{"formula": "SnCu₄SiO₈", "sg": "P2/m, monoclinic", "case": "+3% equibiaxial strain in (001), other strain components zero", "xc": "PBE", "energy relative to the unstrained cell [meV/atom]": 14.30, "mean in-plane stress, positive in tension [GPa]": 7.252}
{"formula": "Nb3Ta3PtAl", "sg": "R3", "case": "+2.25% biaxial strain in the (0001) plane, other dimensions held", "xc": "PET-OMAD-S (machine-learned potential)", "energy relative to the unstrained cell [meV/atom]": 20.06, "mean in-plane stress, positive in tension [GPa]": 8.064}
{"formula": "CeO", "sg": "Fm-3m", "case": "-1% biaxial strain in the (111) plane", "xc": "SevenNet-0 (machine-learned potential)", "energy relative to the unstrained cell [meV/atom]": 1.890, "mean in-plane stress, positive in tension [GPa]": -1.940}
{"formula": "TiZrO₄", "sg": "I4̄m2, tetragonal", "case": "+1.6% (001) biaxial strain", "xc": "rigid-ion Morse (force field)", "energy relative to the unstrained cell [meV/atom]": 8.225, "mean in-plane stress, positive in tension [GPa]": 6.222}
{"formula": "Ti₃Se₂O₄", "sg": "C2, monoclinic", "case": "-1.5% (001) biaxial strain", "xc": "PBE", "energy relative to the unstrained cell [meV/atom]": 1.550, "mean in-plane stress, positive in tension [GPa]": -0.597}
{"formula": "Cd₂SeTe", "sg": "R3m, rhombohedral", "case": "-3% (0001) biaxial strain", "xc": "vdW-DF2", "energy relative to the unstrained cell [meV/atom]": 12.46, "mean in-plane stress, positive in tension [GPa]": -1.865}
{"formula": "CdCl₂", "sg": "R3̄m, rhombohedral", "case": "+4.5% (0001) biaxial strain", "xc": "PBE+D3(BJ)", "energy relative to the unstrained cell [meV/atom]": 17.66, "mean in-plane stress, positive in tension [GPa]": 2.577}
{"formula": "orthorhombic perovskite MgGeO₃", "case": "+1% equibiaxial strain in (001), other strain components zero", "xc": "rigid-ion Morse (force field)", "energy relative to the unstrained cell [meV/atom]": 3.052, "mean in-plane stress, positive in tension [GPa]": 5.080}
{"formula": "chlorargyrite (AgCl)", "case": "sheared by +1.5% between the [001] and [110] axes", "xc": "MACE-MPA-0 (machine-learned potential)", "energy relative to the unstrained cell [meV/atom]": 0.094, "shear stress [GPa]": 0.090}
{"formula": "TiGe₂O₆", "sg": "C2, monoclinic", "case": "+2.25% equibiaxial strain in (001), other strain components zero", "xc": "WC", "energy relative to the unstrained cell [meV/atom]": 2.575, "mean in-plane stress, positive in tension [GPa]": 1.215}
{"formula": "SiGe", "sg": "P6₃mc, hexagonal", "case": "-1.5% (112̄0) biaxial strain", "xc": "PET-OMAD-S (machine-learned potential)", "energy relative to the unstrained cell [meV/atom]": 4.700, "mean in-plane stress, positive in tension [GPa]": -2.385}
{"formula": "cadmium thiogallate (Ga₂CdS₄)", "case": "+3% strain along [100], no Poisson relaxation", "xc": "PET-MAD-S 1.6 (machine-learned potential)", "energy relative to the unstrained cell [meV/atom]": 3.867, "uniaxial stress, positive in tension [GPa]": 1.816}
{"formula": "zinc blende AlAs", "case": "+1.5% (001) biaxial strain", "xc": "PBEsol+D3", "energy relative to the unstrained cell [meV/atom]": 3.255, "mean in-plane stress, positive in tension [GPa]": 1.518}
{"formula": "anatase TiO2", "sg": "I41/amd", "case": "+2.4% uniaxial strain along [001]", "xc": "PET-MAD-S 1.6 (machine-learned potential)", "energy relative to the unstrained cell [meV/atom]": 2.172, "uniaxial stress, positive in tension [GPa]": 2.578}
{"formula": "SrMgSe2", "sg": "R-3m", "case": "+1.5% biaxial strain in the (0001) plane, other dimensions held", "xc": "PBE", "energy relative to the unstrained cell [meV/atom]": 4.018, "mean in-plane stress, positive in tension [GPa]": 1.626}
{"formula": "GaP", "sg": "R-3m", "case": "-1% biaxial strain in the (11-20) plane", "xc": "PBE", "energy relative to the unstrained cell [meV/atom]": 2.400, "mean in-plane stress, positive in tension [GPa]": -1.733}